Computed values

At the DFT-r2SCAN level, SrCaSiO4 [P21/c, #14] shows a r2SCAN electronic dielectric constant of 3.12.

At the DFT-r2SCAN level, LaPtIn [Pnma] shows a heat of formation of -1.09 eV per atom.

In experiments on BeSO4 (tetragonal, I-4), the density is 2.443 g/cm³. At the DFT-PBE level, BeSO4 [C2221, #20] shows a density ρ of 2.40 g/cm^3, an E_compound − E_competing phases of 10 meV/atom and a cohesive energy of the solid of 5.02 eV per atom.

At the DFT-r2SCAN level, GdNiAl4 [Cmcm] shows a maximum on-site magnetic moment of 7.12 μB and a spin polarization ratio at the Fermi energy (absolute value) of 0.0 %.

According to DFT-HSE06, SbPO4 [I41] has a calculated direct band gap of 4.57 eV.

At the DFT-r2SCAN level, Mn2Fe2SiP [P-6, #174] shows a density ρ of 6.65 g/cm^3, an E_compound − E_competing phases of -3 meV/atom, a cohesive energy of the solid of 4.43 eV per atom and a DOS(E_F) of 0.31 per eV per atom.

At the DFT-r2SCAN level, CsRb2(BF4)F2 [Cm] shows a mean atomic volume of 20.1 Å³/atom.

According to DFT-r2SCAN, PbMg(TeO3)2 [P3m1, #156] has a density ρ of 5.23 g/cm^3, an E_compound − E_competing phases of 98 meV/atom and a cohesive energy of the solid of 4.08 eV per atom.

At the r²SCAN+rVV10 level, KNbCl6 [P312, #149] shows a density ρ of 2.17 g/cm^3 and a cohesive energy of the solid of 3.68 eV per atom.

At the r²SCAN+U level, RbCuCoF6 [Cc] shows a max. AM spin splitting of 0.29 eV, an avg. altermagnetic splitting ΔE_avg of 0.086 eV and an energy of the lowest non-altermagnetic order relative to the lowest altermagnetic order of 35.3 meV per magnetic atom.

At the DFT-PBE level, CrCo2B4 [Immm, #71] shows a mean atomic volume of 7.7 Å³/atom.

At the DFT-r2SCAN level, PbFe4SbO8 [P1, #1] shows a heat of formation of -1.33 eV per atom.

According to DFT-r2SCAN, YNiGa3Ge [I4mm, #107] has a mean atomic volume of 17.3 Å³/atom.

According to DFT-HSE06, K2SiN2 [Ibam, #72] has a calculated energy gap of 3.42 eV.

At the DFT-r2SCAN level, Li4Cu2S3 [P-1] shows a total magnetic moment per atom of 0.00 μB/atom.

At the DFT-HSE06 level, Sr2HfO4 [Cmce, #64] shows a calculated direct band gap of 5.50 eV.

As measured, Zr (P63/mmc) has a shear modulus of 34.1 GPa (hcp) and a Young's modulus of 96.5 GPa (298 K). At the DFT-r2SCAN level, hexagonal close-packed Zr shows a G of 41 GPa and a Young's modulus E of 108 GPa.

According to r²SCAN+U, Ni5F12 [P312, #149] has a density ρ of 4.72 g/cm^3 and an E_compound − E_competing phases of 31 meV/atom.

At the PBE0 level, NaBaBO3 [C2/m] shows a total magnetic moment per atom of 0.00 μB/atom.

At the DFT-r2SCAN level, RbFeCl3 [I4132, #214] shows a heat of formation of -1.49 eV per atom.

According to DFT-r2SCAN, LaMgAl [Imma] has a K_0 of 52 GPa.

According to DFT-r2SCAN, Fe4Ni2B3 [I4/mcm, #140] has a mean atomic volume of 8.9 Å³/atom.

According to DFT-r2SCAN, Mg2RuH6 [Fm-3m, #225] has a total magnetic moment per atom of 0.00 μB/atom.

At the r²SCAN+rVV10 level, RbBaGaThTe5 [Cmc21] shows a mean atomic volume of 37.7 Å³/atom.